Within rev-vdW-DF2, ScSeCl (space group Pmmn, No. 59) is found to have a G_Hill of 17.75 GPa, a Young's modulus (Voigt–Reuss–Hill average) of 44.74 GPa and a polycrystalline Poisson's ratio ν (Hill average) of 0.260. WTiCSi (space group R3m, No. 160) was studied in PET-MAD-S 1.6 (machine-learned potential), where its G_Hill equals 96.13 GPa, its Young's modulus (Voigt–Reuss–Hill average) equals 248.4 GPa, its C11 equals 296.9 GPa, its C12 equals 116.7 GPa, its C13 equals 156.1 GPa and its C33 equals 361.1 GPa. Au2ZnGa3 (space group Pn-3m, No. 224) was studied in MACE-MPA-0 (machine-learned potential), where its G_Hill equals 10.85 GPa, its Young's modulus (Voigt–Reuss–Hill average) equals 30.96 GPa, its C11 equals 77.62 GPa, its C12 equals 66.97 GPa, its C44 equals 17.41 GPa and its polycrystalline Poisson's ratio ν (Hill average) equals 0.427. Within PET-OMat-S (machine-learned potential), MnGe2 (space group I4/mmm) is found to have a G_Hill of 67.39 GPa, a Young's modulus (Voigt–Reuss–Hill average) of 174.9 GPa, a C11 of 203.3 GPa, a C12 of 139.3 GPa, a C13 of 103.3 GPa and a C33 of 201.8 GPa. Ti6MnSb2 (space group P-62m) was studied in PET-OMat-S (machine-learned potential), where its G_Hill equals 49.36 GPa, its Young's modulus (Voigt–Reuss–Hill average) equals 129.7 GPa, its polycrystalline Poisson's ratio ν (Hill average) equals 0.314, its longitudinal wave velocity of the polycrystalline aggregate equals 5.436 km/s, its polycrystalline transverse sound velocity equals 2.830 km/s and its elastic-constant Debye temperature TD equals 362.9 K. HfRuGe (space group Ima2, No. 46) was studied in PET-OMat-S (machine-learned potential), where its G_Hill equals 90.83 GPa, its Young's modulus (Voigt–Reuss–Hill average) equals 233.6 GPa, its ΔE (vs. P-62m phase) equals -14.42 meV atom⁻¹, its polycrystalline Poisson's ratio ν (Hill average) equals 0.286, its longitudinal wave velocity of the polycrystalline aggregate equals 5.048 km/s and its polycrystalline transverse sound velocity equals 2.765 km/s. SrVI4 (space group P2/m, No. 10) was studied in rev-vdW-DF2, where its G_Hill equals 8.48 GPa, its Young's modulus (Voigt–Reuss–Hill average) equals 21.50 GPa, its largest on-site spin moment equals 2.619 μ_B and its polycrystalline Poisson's ratio ν (Hill average) equals 0.268. Within PET-OMat-S (machine-learned potential), Ti3NbZn8 (space group P3m1) is found to have a G_Hill of 60.92 GPa, a Young's modulus (Voigt–Reuss–Hill average) of 153.4 GPa, a C11 of 189.8 GPa, a C12 of 58.31 GPa, a C13 of 68.56 GPa and a C33 of 182.6 GPa. Ta2MnIn (space group P4/mmm, No. 123) was studied in PET-OMat-S (machine-learned potential), where its G_Hill equals 54.50 GPa, its Young's modulus (Voigt–Reuss–Hill average) equals 146.4 GPa, its C11 equals 304.4 GPa, its C12 equals 95.65 GPa, its C13 equals 96.45 GPa and its C33 equals 224.4 GPa. Ti2PdSb3 (space group P-4m2, No. 115) was studied in PET-OMat-S (machine-learned potential), where its G_Hill equals 34.55 GPa, its Young's modulus (Voigt–Reuss–Hill average) equals 92.51 GPa, its C11 equals 122.2 GPa, its C12 equals 103.2 GPa, its C13 equals 63.59 GPa and its C33 equals 156.5 GPa. V3WC4 (space group P4/mmm, No. 123) was studied in GGA-PBEsol (remark: doubtful), where its G_Hill equals 227.1 GPa, its Young's modulus (Voigt–Reuss–Hill average) equals 557.8 GPa, its C33 equals 764.0 GPa, its polycrystalline Poisson's ratio ν (Hill average) equals 0.228, its longitudinal wave velocity of the polycrystalline aggregate equals 8.611 km/s and its polycrystalline transverse sound velocity equals 5.111 km/s. Within r²SCAN, KB2AsO6 (space group R-3, No. 148) is found to have a G_Hill of 48.66 GPa, a Young's modulus (Voigt–Reuss–Hill average) of 120.7 GPa, a C11 of 255.3 GPa, a C12 of 38.36 GPa and a C13 of 40.03 GPa. Zr4Co5Ag3Sn4 (space group P-43m, No. 215) was studied in PET-OMat-S (machine-learned potential), where its G_Hill equals 24.34 GPa, its Young's modulus (Voigt–Reuss–Hill average) equals 68.74 GPa, its C11 equals 140.2 GPa, its C12 equals 125.0 GPa, its C44 equals 50.28 GPa and its polycrystalline Poisson's ratio ν (Hill average) equals 0.412. Within SevenNet-0 (machine-learned potential), TaW6Mo (space group P4/mmm, No. 123) is found to have a G_Hill of 17.50 GPa, a Young's modulus (Voigt–Reuss–Hill average) of 51.49 GPa, a C11 of 337.2 GPa, a C12 of 283.8 GPa, a C13 of 264.8 GPa and a C33 of 358.5 GPa. Ni2Co5Cu (space group Cmmm, No. 65) was studied in EAM (force field), where its G_Hill equals 68.17 GPa, its Young's modulus (Voigt–Reuss–Hill average) equals 180.8 GPa, its polycrystalline Poisson's ratio ν (Hill average) equals 0.326, its longitudinal wave velocity of the polycrystalline aggregate equals 5.466 km/s, its polycrystalline transverse sound velocity equals 2.777 km/s and its elastic-constant Debye temperature TD equals 414.5 K. Within PET-OMat-S (machine-learned potential), Co4ZnGa3 (space group R-3m, No. 166) is found to have a G_Hill of 80.05 GPa, a Young's modulus (Voigt–Reuss–Hill average) of 207.8 GPa, a C11 of 299.4 GPa, a C12 of 118.9 GPa, a C13 of 96.73 GPa and a C33 of 321.4 GPa.